Calculated properties

AsNbNi (Pnma, No. 62), relaxed using the r2SCAN functional, b the shortest axis and c the longest by LAK + Boltzmann transport with a constant mean free path (remark: the same calculation in r2SCAN missed its lab check) => apparent carrier density 1/(e·abs(⟨R<sub>H</sub>⟩)) at 295 K 0.362 ×10²² cm⁻³, ratio of Hall mobility to mean free path (in nm) at 295 K 3.57 cm²/Vs
organosilicate glass (SiCOH) with CH2 as a quarter of its bridges (modelled as Si32C16O48H32), one CO2 molecule, at one cell's lowest site, centred 2.94 Å from the nearest atom of the undisturbed glass, closest contact O to H 2.75 Å by rev-vdW-DF2 on r2SCAN+rVV10 geometries (remark: not checked against measurements; the glass is a bond-switching model) => solution energy (relative to the free gas, negative if bound) -0.43 eV
Si-I, Cl-S pair (Cl<sub>i</sub>–S<sub>Si</sub>), charge +1, atom: Si with 3 Si at 2.33 to 2.38 Å, 1 S at 2.34 Å and 1 Cl at 3.00 Å, 2.3 Å from the defect by PBEsol ΔSCF on r2SCAN geometries (remark: such values missed their lab check; one k-point can split like atoms by about 0.3 eV; the frozen core may make Si's shifts 10 to 20% too large) => ΔE<sub>B</sub>(Si 2p) relative to the perfect crystal 0.90 eV
CFO/Cu(111) by rev-vdW-DF2 => shortest adsorbate-to-substrate O–Cu bond distance 2.16 Å, shortest adsorbate-to-substrate C–Cu bond distance 1.93 Å, internal O-C bond length of the adsorbate 1.23 Å, internal C-F bond length of the adsorbate 1.36 Å
monoclinic HfO2(010) between TiN(001) electrodes, C on O's site (2.2 Å into the monoclinic HfO2(010) from the electrode's outer plane; nearest its centre are C at 0.0 Å, Ti at 2.0 Å and Hf at 2.1 Å) in a stack by PBEsol on r2SCAN geometries (remark: atoms' shifts narrowly missed their lab check; one small model of the interface; the stack has a lower, rebuilt form; includes a wider rearrangement of the stack) => initial-state shift in the 1s binding energy of one oxygen atom caused by the defect centered 3.3 Å away -0.32 eV, initial-state shift in the 2p binding energy of one titanium atom caused by the defect centered 3.6 Å away 0.13 eV, initial-state shift in the 1s binding energy of one oxygen atom caused by the defect centered 3.6 Å away 0.50 eV
first transition state in the aqueous cleavage of the Si-O bond of Si(OH)F2-OSiH3 (a cluster model of SiO2) by HO2⁻ (keeping its O-O bond), 3 further explicit waters, etchant at 1 mol/L, associative path; at this point: Si-O forms by B3LYP-D4/C-PCM => Si–O distance to the leaving group 1.606 Å, imag. freq. (abs. value) 87 cm⁻¹, forming Si–O bond distance 2.586 Å, ∠(forming bond, bond to LG) 78 °
fcc Au Σ13(431)/[-111] STGB by PBEsol with spin–orbit coupling + Landauer transport (remark: the same calculation in r2SCAN missed its lab check) => specific resistance (resistance × area) 0.199 fΩ m², average probability of electron reflection 14.9 %, area-normalised Landauer conductance, G/A 0.7527 ×10¹⁵ S/m²
interstitial H near the interface of monoclinic HfO2(001) on amorphous SiO2, 0.5 Å into the amorphous SiO2 from interface 2, bonded to 1 O at charge +1, bonded to 2 Hf at charge -1 by HSE06 hybrid DFT (remark: one site in one model; this method missed its lab check) => (+1/-1) charge transition level above the VBM of monoclinic HfO<sub>2</sub> 4.17 eV, energy of the monoclinic HfO<sub>2</sub> CBM above the (+1/-1) defect transition level 1.51 eV, (+1/-1) charge transition level above the VBM of amorphous SiO<sub>2</sub> 4.78 eV, separation between the amorphous SiO<sub>2</sub> conduction-band edge and the +1/-1 trap level, E<sub>C</sub> − E<sub>t</sub> 2.69 eV
a-Si<sub>3</sub>N<sub>4</sub> slab terminated by NH<sub>2</sub> (4.3 nm⁻²) and NH (4.3 nm⁻²), reaction [C2F3O2]* + Ru(tmm)(CO)3 → [C2F3O2]Ru(tmm)(CO)2* + CO (Ru(tmm)(CO)3 = tricarbonyl(trimethylenemethane)ruthenium) at a full inhibitor layer of CF3COOH (bound by CF3COOH + NH2* → C2O2F3* + NH3; 3.4 per nm²), less one molecule per cell,, in-plane cell area 1.16 nm² by optB88-vdW//r2SCAN+rVV10 (remark: not checked against measurements; an unconfirmed saddle; its edge-sharing tetrahedra may be unusually reactive; one patch of a glass that a learned potential made; the slab has a lower form) => energy of the transition state with respect to the separated reactants 0.89 eV, reaction barrier from the adsorbed state 1.81 eV
O_i defect in amorphous In-Ga oxide, cation ratio In:Ga = 1:5, peroxide dumbbell when relaxed at charge 0, O–Ga 1.85/2.34 Å at one end, O–Ga 1.96 Å and O–In 2.18 Å at the other by HSE06 (relaxed in HSE06) (remark: a learned potential made the glass; not checked against measurements, and a related check on crystals missed; the RPA puts such levels lower in energy; one site in one model; includes a lasting rearrangement of the glass) => transition level (0/-2) below E<sub>c</sub> 1.53 eV
Kr + Ag system (two neutral atoms in free space), head-on approach along the lowest potential curve found, at the stated c.m. energy by scalar-relativistic MP2 (remark: not checked against measurements; less sure, as one determinant describes the pair poorly) => classical turning point at 1000 eV 0.665 Å
polar o-phase of ZrO<sub>2</sub> (Pca2₁), +2% biaxial strain relative to the polar phase's (001) plane, lowest-energy orientation for this phase by HSE06 on r2SCAN+rVV10 geometries (remark: not checked against measurements) => ΔE vs. polar Pca21 film -12.4 meV per formula unit
SiH<sub>3</sub>CH<sub>3</sub>* → CH<sub>3</sub>* + SiH<sub>3</sub>* on Si-terminated Mo<sub>3</sub>Si(110) by harmonic transition-state theory on r2SCAN+rVV10//rev-vdW-DF2 (remark: the same calculation in rev-vdW-DF2 missed its lab check on barriers) => log10(k<sub>1</sub>/s⁻¹), forward step, T = 200 °C 3.3, log10(k<sub>1</sub>/s⁻¹), forward step, T = 300 °C 4.9, log10(k<sub>1</sub>/s⁻¹), forward step, T = 400 °C 6.0, log10(k<sub>rev</sub>/s⁻¹) at 300 °C, per site at unit coverages 5.2, log10 of the reaction probability per gas-surface collision at 300 °C 0.0
zinc blende Al0.75Sc0.25N with Si on 6.25% of the cation sites and compensating vacancies on 2.08% of the cation sites, stress-free, one quasi-random Al32Sc12Si3N48 cell by DFT-LDA (remark: not checked against measurements) => energy difference from the wurtzite phase, E − E<sub>wurtzite</sub> 89.9 meV per formula unit
the gas-phase ion-pair formation e⁻ + InH(NMe2) → InH⁺ + NMe2⁻ + e⁻ by r2SCAN-D4//ωB97X-D3(BJ) (remark: not checked against measurements) => minimum energy thermochemically required for the reaction at 0 K 8.57 eV
silicon oxidation by aqueous H<sub>2</sub>O<sub>2</sub> in the cluster approximation (Si-Si bond of Si(SiH<sub>3</sub>)(OH)F-SiH<sub>3</sub>), stepwise oxidation mechanism, 3 additional explicit waters, etchant concentration 1 mol/L by ωB97M-V/C-PCM//B3LYP-D4 (remark: this method missed its lab check) => ΔG‡ at 25 °C (maximum rise in G from the reactants or any prior minimum) 91.3 kJ/mol, log10 of the per-bond transition state theory rate in s⁻¹ at 25 °C in 1 M etchant -3.2
NiAl (Pm-3m), B migration by the interstitial mechanism, at the highest saddle for diffusion in three dimensions, B next to 4 Ni and 2 Al by r2SCAN meta-GGA => q<sub>Bader</sub>(B) -1.38 e, B Bader volume 10.7 Å3
Heusler ScPd2Sn (Fm-3m), r2SCAN structure by LAK => Sharvin conductance per unit area through the (001) plane 0.501 ×10¹⁵ S/m², Sharvin conductance per unit area through the (110) plane 0.544 ×10¹⁵ S/m², Sharvin conductance per unit area through the (111) plane 0.565 ×10¹⁵ S/m²
Ru(cyclo[CCHCHCHCH]) adsorbed on Ru(10-11) by r2SCAN+rVV10//rev-vdW-DF2 (remark: the same calculation in rev-vdW-DF2 missed its lab check) => formation energy E<sub>f</sub> with respect to solid ruthenium and gaseous CH<sub>4</sub> and H<sub>2</sub> 5.33 eV
polar orthorhombic ZrO<sub>2</sub> (space group 29) with a cation-site Ti fraction of 6.25%, fully relaxed, single Zr<sub>30</sub>Ti<sub>2</sub>O<sub>64</sub> SQS by r2SCAN+rVV10 (remark: not checked against measurements) => unit-cell parameter a 5.264 Å, b-axis length 5.040 Å, c 5.068 Å
a-InGaZnO<sub>4</sub>, Ga atom (with a share of the trapped electrons; neighbours O at 1.86, 1.88 and 1.97 Å; nearest metal Zn at 2.32 Å; 2.62 Å from the defect) at an O vacancy holding one H (charge -1; as H on metal; the missing O was bonded to 1 Ga and 2 Zn; nearest metals Zn at 1.9 Å, Ga at 2.0 Å, Zn at 2.1 Å, Ga at 2.6 Å and Zn at 2.9 Å) by HSE06 ΔSCF on r2SCAN geometries (remark: not checked against measurements; a learned potential made the glass; metals trap two of the electrons, and in HSE06 such forms are almost never as stable as charge +1; includes a lasting rearrangement of the glass; without the cell's charged background, about 0.2 eV higher per unit of positive charge) => XPS chemical shift ΔE<sub>b</sub> of the Ga 2p level relative to its mean in the defect-free film -0.45 eV
wurtzite AlN (P63mc), Cd on Al's site, charge -1, no free-carrier scattering, 1e20 defects/cm³, averaged over directions by HSE06 (partly with r2SCAN force constants) + T-matrix and Boltzmann transport (remark: the same calculation in r2SCAN missed its lab check on dopants that give free carriers; the defect's scattering is probably a little low; from a small supercell, whose images affect the defect strongly) => drop in κ<sub>lat</sub> at T = 300 K 61 %, extra thermal resistivity at T = 300 K 4.7 m K/kW
tetragonal GeO<sub>2</sub>, interstitial Zn by HSE06 hybrid DFT => Zn–O nearest-neighbour bond length for charge +2 1.85 Å
Co at the Σ7 (321)[-111] symmetric tilt grain boundary in bcc W, substituting on the most compressed W site, one solute atom per 0.94 nm² by r2SCAN meta-GGA (remark: this method missed its lab check) => impurity segregation energy with respect to the substitutional position in bulk W (negative = attractive) -0.99 eV
Al<sub>3</sub>Sc (Pm-3m, No. 221), interstitial S (S<sub>i</sub>) diffusion by r2SCAN+rVV10 + harmonic transition-state theory on rescaled r2SCAN geometries and vibrations (remark: not checked against measurements; most of the impurity would be trapped at vacancies, so a measured diffusivity would be lower) => base-10 logarithm of the diffusivity D (m²/s) at 100 °C -19.3, base-10 logarithm of the diffusivity D (m²/s) at 400 °C -13.9, base-10 logarithm of the diffusivity D (m²/s) at 800 °C -11.4, activation energy for diffusion from the Arrhenius slope at 400 °C 0.90 eV, common logarithm of the diffusion frequency factor D₀ in m²/s at 400 °C -7.1
adsorbate-free α-Al<sub>2</sub>O<sub>3</sub>(0001), etch step CHF3(g) → CF2 (near the surface, with no covalent bond to it) + F (on 1 Al) + H (on 1 O) (CHF3 breaking its C-F bond), 1.37 nm² slab cell by rev-vdW-DF2//r2SCAN+rVV10 (remark: not checked against measurements) => binding energy of the reactant on the surface before reaction (negative if bound) -0.68 eV, ΔE from the separated reactants to the product -0.16 eV
aqueous Si–Si bond cleavage in Si(SiH<sub>3</sub>)<sub>2</sub>(OH)-SiH<sub>3</sub> (a cluster model of silicon) by H2O with the assistance of H<sub>3</sub>PO<sub>4</sub>, microsolvated by 3 additional H2O, c(etchant) = 1 mol/L, direct path without an adduct by ωB97M-V/SMD//B3LYP-D4 (remark: this method missed its lab check) => gas-phase ΔE<sub>el</sub> part of the activation Gibbs energy at 25 °C 73.1 kJ/mol, continuum solvation contribution to the Gibbs energy of activation at 25 °C -6.8 kJ/mol, ΔZPE term of the free-energy barrier ΔG‡ at 25 °C 1.1 kJ/mol, thermal enthalpy correction to ΔG‡ (excluding ZPE) at 25 °C -2.8 kJ/mol, entropic barrier −TΔS‡ at 25 °C 60.1 kJ/mol
Ir (Fm-3m, No. 225), random substitution of iridium by copper, 2.9 defects per 100 lattice sites by GGA-PBEsol => typical d<sub>NN</sub>(Cu–Cu) 4.47 Å, typical distance d(Cu–Ir) to the closest Ir atom 2.69 Å, typical d<sub>NN</sub>(Ir–Ir) 2.70 Å
Zn-Ti co-doped wurtzite GaN with 16.7% Zn and 16.7% Ti on the cation sites, (0001)-oriented film at 0% biaxial strain, single Ga<sub>32</sub>Zn<sub>8</sub>Ti<sub>8</sub>N<sub>48</sub> special quasirandom structure by r2SCAN+rVV10 (remark: not checked against measurements) => longitudinal acoustic velocity along c (open circuit) 7.59 km s⁻¹
one H<sub>2</sub>O molecule on unsupported monolayer h-BN containing a four-vacancy cluster (one N site and its three first neighbors) with substitutional O at its 6 edge sites by rev-vdW-DF2 on r2SCAN+rVV10 geometries (remark: r2SCAN+rVV10 missed its lab check on the few such cases measured) => E<sub>ad</sub> at the equilibrium physisorption distance (negative means bound) -0.380 eV
amorphous Ga-Zn oxide (Ga:Zn = 1:5), O atom (bonded to 1 Ga and 2 Zn; 3.25 Å from the defect) at an O vacancy holding one H (charge -1; as H on metal; the missing O was bonded to 2 Ga and 1 Zn; nearest metals Ga at 1.7 Å, Zn at 1.8 Å, Ga at 2.5 Å, Zn at 3.1 Å and Zn at 3.3 Å) by HSE06 on r2SCAN geometries (remark: such values missed their lab check; a learned potential made the glass; metals trap two of the electrons, and in HSE06 such forms are almost never as stable as charge +1) => NQCC C_Q for ¹⁷O 3.96 MHz
wurtzite CoO(0001) with 5.7 bridging OH per nm² (a model of native cobalt oxide), reaction Ru(EtCp)2 → C14H17Ru* + H* (by C-H scission, and then H2O leaves to the gas; Ru(EtCp)2 = bis(ethylcyclopentadienyl)ruthenium) at a full inhibitor layer of acetylacetone (enol) (bound by Hacac + OH* → C5H7O2* + H2O; 2.8 per nm²), 1.40 nm² slab cell, gas phase at 10 Pa by transition-state theory on HSE06-D3(BJ)//r2SCAN+rVV10 (remark: not checked against measurements; from a constrained structure, not a true saddle; other bonds change too; the highest top is that of the by-product's leaving; the true top may be higher; with estimated vibrations) => log10 of the site-normalised net rate (s⁻¹) at 150 °C, parallel reactions not considered -33.8, log10 of the site-normalised net rate (s⁻¹) at 250 °C, parallel reactions not considered -27.6, log10 of the site-normalised net rate (s⁻¹) at 350 °C, parallel reactions not considered -23.3